With r²SCAN + defect scattering theory, we obtain for In on Si's site near Si on Co's site in cobalt disilicide (Fm-3m) (remark: not checked against measurements) a residual resistivity in the dilute limit of 8.31 μΩ cm per at.%.